Computed values

When an In atom (neighbours O at 2.06, 2.13, 2.17, 2.22 and 2.24 Å; H at 2.27 Å; nearest metal Ga at 3.18 Å; 2.27 Å from the defect) at an O vacancy holding one H (charge 0; as H on metal; the missing O was bonded to 3 Ga; nearest metals Ga at 1.6 Å, Ga at 1.9 Å, Ga at 2.3 Å, In at 3.3 Å and In at 3.7 Å) in amorphous In-Ga oxide (In:Ga = 1:2) is calculated with r2SCAN (remark: a learned potential made the glass; it may ionize in a larger cell; this form is never the stable one in HSE06), the net s spin on the atom (in its PAW sphere) is 0.007 electrons, the net p spin on the atom (in its PAW sphere) is 0.008 electrons and the net d spin on the atom (in its PAW sphere) is 0.004 electrons.
We ran HSE06 on nitrogen interstitial close to the SiO2/Si3N4 interface (5.9 Å into the amorphous Si3N4 from interface 1, bonded to 3 Si at charge +1, bonded to 3 Si at charge -1) (remark: one site in one model) and found that its net spin moment (charge state 0) is 1 μB, its length of the N atom's shortest bond, to Si (charge state 0) is 1.659 Å, its intrinsic atomic orbital (IAO) charge of the N atom (charge state 0) is -1.10 e and its largest Hirshfeld spin of one atom, on N (charge state 0) is 0.38 μB.
We ran HSE06 on substitutional zinc complexed with an interstitial cobalt atom (Zn_Si–Co_i) in c-Si (charge -1, spin 1, about C3v symmetry, nucleus: Si with 4 Si at 2.35 to 2.36 Å, 4.53 Å from the atom with the most spin, mean of 3 alike) and found that its net spin on the atom (in its Voronoi cell) is 0.004 electrons, its net s spin on the atom (in its PAW sphere) is 0.001 electrons and its net p spin on the atom (in its PAW sphere) is 0.002 electrons.
We ran r2SCAN on a Ga atom (bonded to 4 O; 2.00 Å from the defect) at an O vacancy (charge +2; the missing O was bonded to 1 In and 2 Ga; nearest metals Ga at 2.0 Å, In at 2.4 Å, Ga at 3.0 Å, Ga at 3.1 Å and Ga at 3.2 Å) in a-In–Ga–Zn–O with cation ratio In:Ga:Zn = 1:2:1 (remark: not checked against measurements; a learned potential made the glass; without the cell's charged background, about 0.2 eV higher per unit of positive charge; with the core hole its sign may differ) and found that its initial-state Ga 1s binding-energy shift (relative to its element's mean in the defect-free film) is -0.01 eV and its initial-state Ga 1s binding-energy shift (relative to the same atom without the defect) is 0.03 eV.
When a surface O atom (bonded to O and 3 Hf; 3.4 Å below the adsorbate-free surface's top heavy atom) beside reacted F2 (split into 2 × F (on Hf)) on HfO2(001) (monoclinic, hydroxylated, bridging OH at 7.6 nm⁻²) (coverage 0.95 per nm²) is calculated with r2SCAN ΔSCF on r2SCAN+rVV10 geometries (remark: its lab check passed, but had no case like this; other products may be lower), the initial-state part of the O 1s shift (relative to the substrate's own line) is 2.51 eV.
When V_O near the HfO2/Ge(001) interface (0.4 Å into the amorphous HfO2 from interface 1, the upper (001) face of Ge against HfO2, at a site bonded to 2 Ge + 1 Hf, Fermi level at the VBM of Ge, against O2 molecules) is calculated with HISS (remark: one site in one model; includes a wider rearrangement of the stack; the carrier is trapped on other atoms nearby; not checked against measurements), the formation energy (charge +1) is 3.46 eV.
When a silver-for-gallium substitution (Ag_Ga) in Ga3AlP4 (P-43m) (an ordered alloy) is calculated with r2SCAN with HSE06 band edges (remark: less sure for a partly filled d or f shell; may be too deep; a charge may not be stable), the transition level above valence band (+1/0) is 0.11 eV and the transition level below conduction band (+1/0) is 2.18 eV.
We ran r2SCAN+rVV10 on the reaction Hf(NMe2)* + F* + Ga(NMe2)3(g) → Hf(NMe2)2* + GaF(NMe2)2(g) at a top Hf atom (originally bonded to 6 F) on glassy HfOF2 (1.39 nm² cell) (remark: not checked against measurements; one site of one small amorphous model) and found that its reaction energy of the ligand's uptake is -0.13 eV.
We ran harmonic transition-state theory on optB88-vdW//rev-vdW-DF2 on the elementary step *Ti(CH3)Cl3 → *Ti(CH2)Cl3 + *H on Si-terminated C54-TiSi2(111) in the presence of 3.7 preadsorbed N(CH3)2 per nm² (1.36 nm² cell) (remark: the same calculation in rev-vdW-DF2 missed its lab check on clean surfaces' barriers; the barrier may be far too high, as the path may not begin at the reactant's lowest pose; may be too fast, as any rise to the separated fragments isn't counted) and found that its log10 of the forward rate constant in s⁻¹ (200 °C) is -3.2, its log10 of the forward rate constant in s⁻¹ (300 °C) is -0.8, its log10 of the forward rate constant in s⁻¹ (400 °C) is 1.0 and its log10 of the reaction probability per collision from the gas (300 °C, if the layer doesn't block it) is -10.7.
When an aluminum-for-silicon substitution (Al_Si) in zircon (ZrSiO4) (net spin 1 μB at charge 0 and 0 μB at charge -1) is calculated with r2SCAN (remark: the same atoms are lower as another defect; from an extrapolated curve; such values missed their lab check), the relaxation energy (charge 0, from the geometry of charge -1) is 0.36 eV and the Huang Rhys factor (charge 0, from the geometry of charge -1) is 5.1.
When the gas-phase formation of HfClF3 and HCl from HfCl2F2 and HF by protonolysis is calculated with transition-state theory with Eckart tunneling on ωB97M-V//ωB97X-D3(BJ) (remark: this method missed its lab check on rates; overstated, as the saddle lies below the reactants), the log10 of the reaction probability per collision (100 °C, high-pressure limit) is -2.7, the log10 of the reaction probability per collision (200 °C, high-pressure limit) is -2.9, the log10 of the reaction probability per collision (300 °C, high-pressure limit) is -3.1 and the log10 of the reaction probability per collision (400 °C, high-pressure limit) is -3.2.
When the reaction O-GaMe2* + AcOH → O-GaMe(OAc)* + CH4 (co-reactant's ligand exchange; following O-H* + GaMe3 → O-GaMe2* + CH4; the grafted Ga is bonded to one O and one OH of the surface) on α-cristobalite SiO2(101) with 4.9 single silanols per nm² (1.63 nm² cell) is calculated with rev-vdW-DF2//r2SCAN+rVV10 (remark: not checked against measurements), the reaction energy (from the separated reactants to the separated products) is -1.25 eV, the reaction energy (from the separated reactants to the separated products, at the best site found) is -1.49 eV and the reaction energy (from the separated reactants to the adsorbed products, before desorption) is -1.06 eV.
When the first intermediate in the aqueous cleavage of the Si-Si bond of SiH3-SiH3 (a cluster model of silicon) by OH⁻ (4 further explicit waters, etchant at 1 mol/L, associative path; at this point: adduct) is calculated with ωB97M-V/SMD//B3LYP-D4, the Si-Si Wiberg bond order (bond to the leaving group) is 0.97, the intrinsic atomic orbital charge on the central Si is 0.54 e, the intrinsic atomic orbital charge on the leaving Si is 0.31 e and the Si-O Wiberg bond order (new bond) is 0.35.
We ran binary-encounter-Bethe (BEB) theory on G0W0 levels//ωB97X-D3(BJ) on gaseous PdMe (name: methylpalladium) (remark: not checked against measurements) and found that its total electron-impact ionization cross section at 8 eV is 0.0212 Å², its total electron-impact ionization cross section at 10 eV is 0.505 Å², its total electron-impact ionization cross section at 12 eV is 1.50 Å², its total electron-impact ionization cross section at 15 eV is 3.11 Å², its total electron-impact ionization cross section at 20 eV is 5.52 Å² and its total electron-impact ionization cross section at 30 eV is 8.52 Å².
We ran one-shot HSE06 on r2SCAN+rVV10 orbitals and geometries on a substrate-free ZrO2 film 6 cation layers thick, cut parallel to the (101) plane of the tetragonal P42/nmc crystal (indexed on a 3.6 × 3.6 × 5.2 Å cell, with 2 H2O taken up on each face, doped with 1 Al for Zr and 1 interstitial H per 45 Å² cell, dopants in the outermost cation layer) (remark: not checked against measurements; sensitive to the arrangement of H; the k-mesh can miss a band edge) and found that its ionisation energy (face near the dopants) is 7.72 eV, its ionisation energy (far face) is 7.43 eV, its electron affinity (face near the dopants) is 2.07 eV, its electron affinity (far face) is 1.79 eV and its computed band gap (counting any surface states) is 5.6 eV.
We ran r2SCAN on an O atom (bonded to 3 In and 1 Zn; 3.46 Å from the defect) at an O vacancy with one H 3.3 Å away (charge -1; as H on metal; the missing O was bonded to 3 In and 1 Zn; the metals nearest to the vacant site are In at 1.8 Å, In at 1.9 Å, In at 2.0 Å, In at 3.4 Å and In at 3.5 Å) in amorphous In-Zn mixed oxide with a molar In-to-Zn ratio of 2:1 (remark: not checked against measurements; a learned potential made the glass; metals trap two of the electrons, and in HSE06 such forms are almost never as stable as charge +1; without the cell's charged background, about 0.2 eV higher per unit of positive charge; with the core hole its sign may differ) and found that its initial-state O 1s binding-energy shift (relative to its element's mean in the defect-free film) is -0.23 eV and its initial-state O 1s binding-energy shift (relative to the same atom without the defect) is 0.07 eV.
When a single Cu adatom on Ta(110) with 0.25 ML Si substituted into the top layer is calculated with RPBE (remark: not checked against measurements; probably depends on the cell's size; the added element's arrangement is assumed), the barrier for exchange with a surface atom is 0.518 eV.
When solid Fe(C8H10O4)(CO)3 (C8H10O4 has SMILES C=C(C(=C)C(=O)OC)C(=O)OC) (molecular crystal, space group P21/c, 4 formula units per primitive cell) is calculated with r2SCAN+rVV10//rev-vdW-DF2 (remark: the same calculation in rev-vdW-DF2 missed its lab check on differences between like compounds), the static sublimation energy (no vibrations) is 122.9 kJ/mol and the sublimation enthalpy at 298 K is 116.7 kJ/mol.
We ran HSE06 on r2SCAN geometries on an O atom (bonded to 1 In and 3 Zn; to 1 In and 2 Zn without the defect; 2.76 Å from the defect) at an O vacancy holding one H (charge +1; as H on metal; the missing O was bonded to 1 In, 1 Ga and 2 Zn; nearest metals Zn at 1.8 Å, Zn at 1.9 Å, In at 2.2 Å, Ga at 2.3 Å and Zn at 3.4 Å) in a-In–Ga–Zn–O with cation ratio In:Ga:Zn = 2:1:3 (remark: such values missed their lab check; a learned potential made the glass) and found that its quadrupole coupling C_Q of ¹⁷O is 4.12 MHz.
When the gas-phase dissociative electron attachment e⁻ + ScEt2(OH) → ScEt2 + OH⁻ is calculated with CCSD(T)//ωB97X-D3(BJ) (remark: not checked against measurements), the thermochemical threshold energy at 0 K is 4.09 eV.
We ran r2SCAN on polar orthorhombic (Pca21) HfO2 with Y on 6.25% of the cation sites and compensating vacancies on 1.56% of the O sites, with the dopants filling adjacent cation planes in turn, normal to the polar phase's b axis (stress-free, Hf30Y2O63 cell) and found that its mean static permittivity (at fixed strain) is 22.1, its static permittivity along the long axis a (at fixed strain) is 19.3, its static permittivity along b (at fixed strain) is 23.4 and its static permittivity along the polar axis c (at fixed strain) is 23.6.
When thermal ALD of Mo on Mo(111) from MoO2(acac)2, then O2, then H2 (doses: 10 Pa for 2 s then 100 Pa for 10 s then 100 Pa for 10 s, with 5 s purges, acac: acetylacetonate) is calculated with a mean-field microkinetic model on rev-vdW-DF2 (worse than guessing on published processes) (remark: this model missed its lab check; the precursor already loosens a ligand as it lands; the model has no sink for the precursor's carbon, so any that stays limits growth; no sign that the precursor is stable; a real surface may go on oxidising; saturation is unsure, as dense layers rebuild the surface; rests on which adsorbates are assumed to crowd each other; the precursor may go on decomposing, so the real window may end far lower; the film may be impure; by-products leave only because the model's crowding weakens their binding), the highest temperature of the ALD window (scanned from 50 to 400 °C) is 400 °C.
When a hafnium-for-zirconium substitution complexed with a lanthanum-for-zirconium substitution (Hf_Zr–La_Zr) in baddeleyite (ZrO2) (charge 0, spin 1/2, about C1 symmetry, nucleus: Zr with 7 O at 2.03 to 2.33 Å, 3.9 Å from the atom with the most spin) is calculated with PBEsol on HSE06 geometries (remark: a lower, rearranged state exists; the isotropic part is numerically unsure by about 3 MHz; the isotropic part lacks core polarization), the isotropic ⁹¹Zr hyperfine coupling a is -1.81 MHz.
We ran harmonic transition-state theory on r2SCAN+rVV10//rev-vdW-DF2 on the reaction Al(hfac)Cl* → AlCl* + hfac* on Al/Cu-terminated θ-CuAl2(101) (hfac: hexafluoroacetylacetonate) (remark: the same calculation in rev-vdW-DF2 missed its lab check on barriers; the surface itself rearranges; the saddle has no imaginary mode on a rigid slab) and found that its log10 of the backward rate constant in s⁻¹ (300 °C, per site at unit coverages) is 6.8.
We ran LAK on r2SCAN geometries on an O atom (bonded to 2 Ga and 1 Zn; 2.93 Å from the defect) at an O vacancy holding two H (charge +2; as one H on metal and a hydroxyl; the missing O was bonded to 3 Ga; nearest metals Ga at 1.5 Å, Zn at 2.9 Å, Ga at 3.0 Å, Ga at 3.0 Å and Ga at 3.0 Å) in a-In–Ga–Zn–O with cation ratio In:Ga:Zn = 1:4:1 (remark: such values missed their lab check; a learned potential made the glass; includes a lasting rearrangement of the glass) and found that its quadrupole coupling C_Q of ¹⁷O is 4.42 MHz.
We ran PBEsol on rescaled r2SCAN geometries on a freestanding 1-nm-diameter nanowire oriented along the [0001] direction of TaSi2 (P6222) (36 atoms per repeat, as Ta12Si24, 300 K, current along the wire) (remark: not checked against measurements; partly reconstructed from the ideal cut) and found that its ballistic conductance is 1.79 G₀, its ballistic conductance per cross-sectional area is 0.176 ×10¹⁵ S/m², its ratio to the bulk's ballistic conductance per area is 0.512 and its ratio to the bulk's conductivity (at the same constant relaxation time) is 0.151.
We ran ωB97X-D3(BJ) on gaseous Mg(NH2)(NHtBu)⁻ (doublet, anion of: amido(tert-butylamido)magnesium) and found that its shortest Mg-N distance (center to ligand) is 1.957 Å, its longest Mg-N distance (center to ligand) is 1.967 Å and its N-Mg-N angle is 127 degrees.
We ran RPBE on r2SCAN geometries on an excess Ta atom in non-crystalline MoN (relaxed from the largest voids, mean over sites) (remark: the same calculation in r2SCAN missed its lab check; a learned potential made the glass; some hops end in hardly any well; an estimate, as the glass settled further at some sites; other atoms move most in some hops; single hops understate the barrier to diffusion) and found that its solution energy at the easiest hop's saddle (against bulk Ta) is 0.82 eV.
We ran r2SCAN-D4//ωB97X-D3(BJ) on the complex of TaBr4 with GeH3Br produced in the gas-phase abstraction reaction between TaBr5 and GeH3 (doublet) (remark: not checked against measurements; strong spin-orbit coupling is left out) and found that its enthalpy at 298 K relative to the separated reactants is -76.9 kJ/mol.
We ran LAK on r2SCAN geometries on an In atom (bonded to 6 O; 2.67 Å from the defect) at interstitial H (charge -1; as a hydroxyl; nearest metals Ga at 2.2 Å, Ga at 2.4 Å, In at 2.7 Å, In at 3.0 Å and Ga at 3.2 Å) in amorphous In-Ga oxide (In:Ga = 1:5) (remark: such values missed their lab check, which had only other elements; a learned potential made the glass; metals trap two of the electrons, and in HSE06 such forms are almost never as stable as charge +1; includes a lasting rearrangement of the glass) and found that its quadrupole coupling C_Q of ¹¹⁵In is 172 MHz.
We ran HSE06 on Cl on O's site in amorphous In-Ga-Zn oxide (In:Ga:Zn = 4:2:3) (at an O site originally bonded to Ga at 1.82 Å, Zn at 1.97 Å, Zn at 2.02 Å, In at 2.26 Å) (remark: a learned potential made the glass; not checked against measurements; one site in one model; includes a lasting rearrangement of the glass) and found that its Fermi level, counted upwards from the conduction band minimum, at which the ion takes two electrons and parts into a neutral O vacancy and a distant ion (charge +1) is 0.28 eV.
When the etch step *Ga + *NH2 + HBr(g) → *Ga-Br + NH3(g) (HBr turning NH2 into NH3; once the site has reacted with 1 HBr) on GaN(10-10), with one OH on each top Ga and one H on each top N (0.99 nm² cell) is calculated with r2SCAN+rVV10 (remark: other bonds change too), the zero-point correction to the reaction energy (from the separated reactants to the separated products) is 0.04 eV.